We ran r2SCAN on TiFe3N in P4/mmm and found that its formation energy is -0.64 eV/atom.

We ran r2SCAN+D4 on Br$_2$Se in #148 and found that its formation energy is 0.01 eV/atom.